DFT results

According to ωB97X-D3(BJ), the gas-phase reaction Ga(C₂H₅)₂I + HI → Ga(C₂H₅)I₂ + C₂H₆ has a Ga-I distance (new bond in the first product) of 2.46 Å, a Ga-I Mayer bond order (new bond in the first product) of 1.13, a Hirshfeld charge on the Ga in the first product of 0.39 e, a H-C distance (new bond in the second product) of 1.10 Å and a H-C Mayer bond order (new bond in the second product) of 0.98.